formula, system, theory, remark, shortest N-Cu distance from the solute [Å], Bader charge of the N solute [e], Hirshfeld magnetic moment of the N solute [μB], Voronoi volume of the N solute [Å³]
nitrogen at the coincidence interface joining Cu(111) to a graphene bilayer, "most stable site, one solute atom per 0.66 nm², matched at 12:13 surface cells, rotated by 16.1°, graphene strained by -1.5% and -1.5%", r²SCAN+rVV10, "an idealized interface, with no sites tried inside the graphene", 1.80, -1.00, 0.00, 11.4